formula	symmetry	case	functional	B_0 [GPa]	lab value
PbSe	I4/mmm	-	r²SCAN+rVV10	54	PbSe (Fm-3m): bulk modulus = 54.1 GPa (298 K)
IrMnZrGe	F4̄3m	-	LDA	231	-
SrRbCsH₄	Cmcm	on the lattice of CsRbCaH4	PET-OMat-S (machine-learned potential)	24	-
zinc zirconate	R3c	-	PBEsol	174	-